First-principles data

Within LDA, fcc Ni (without spin polarization) (remark: doubtful: it includes the strain energy of another functional's geometry) is found to have an energy with respect to the ferromagnetically initialized state of 40.53 meV per Ni atom.